Calculated properties

With r2SCAN+rVV10, we obtain for rhombohedral CdCsI₃ (R-3m, #166) (remark: the crystal is unstable) an energy to give off solid I of 0.97 eV per atom.
With r2SCAN+D4, we obtain for rhombohedral I₃RhTe₆ (R-3c, #167) an energy to give off solid I of 0.31 eV per atom.
With r2SCAN+D4, we obtain for monoclinic I₄TeY₂ (P2₁/m, #11) (remark: the crystal is unstable) an energy to give off solid I of 0.88 eV per atom.
Calculations on CsSrI3 (Cmcm) with r2SCAN+rVV10 yield an energy to give off solid I of 2.97 eV per atom and a mass that the first step gives off as I of 42.2 %.
Calculations on monoclinic I₂Te₂Th (C2/m, #12) with r2SCAN+D4 yield an energy to give off solid I of 0.72 eV per atom.
Calculations on Ca2YI6 (P2/m) with r2SCAN+rVV10 (remark: the crystal is unstable) yield an energy to give off solid I of 2.09 eV per atom.
Calculations on cubic Cs₂I₆Te (Fm-3m, #225) with r2SCAN+rVV10 yield an energy to give off solid I of 0.34 eV per atom and a mass that the first step gives off as I of 44.0 %.